* three-step CpRu(CO)2Et/O3/H2 thermal ALD process for Ru on Ru(10-11), doses: 10 Pa for 2 s then 100 Pa for 10 s then 100 Pa for 10 s, with 5 s purges: a mean-field microkinetic model on rev-vdW-DF2 (worse than guessing on published processes) (remark: this model missed its lab check; the model has no sink for the precursor's carbon, so any that stays limits growth; saturation is unsure, as dense layers rebuild the surface; self-limited growth) net Ru growth per cycle (200 °C) 2.1 atoms/nm², net Ru growth per cycle (300 °C) 3.1 atoms/nm², net Ru growth per cycle (400 °C) 3.3 atoms/nm²